Simulation summary

1. LuPtZn [Pnma], wavelength: 633, thickness: 10: GGA-PBEsol color coordinate b* 4, metric chroma (C*) 4, flat-surface absorptance averaged over the solar spectrum 39 %, visible light transmittance of a film 10 nm thick 28 %, width of the hyperbolic energy window 0.00 eV, reflectance difference between polarizations at 633 nm 26 points
2. Y3ZnC [Cmcm], wavelength: 532, thickness: 10: GGA-PBEsol color coordinate b* 6, metric chroma (C*) 6, flat-surface absorptance averaged over the solar spectrum 48 %, visible light transmittance of a film 10 nm thick 39 %, width of the hyperbolic energy window 0.00 eV, reflectance difference between polarizations at 532 nm 3 points